Compound; System; Functional; Remark; ¹¹⁵In NQCC (C_Q) [MHz]; Quadrupolar asymmetry parameter ηQ
am-InGaZnO4; In atom (bonded to 5 O at 2.05 to 2.24 Å), defect-free quenched configuration #1; r2SCAN; "such values missed their lab check, which had only other elements; a learned potential made the glass"; 251; 0.85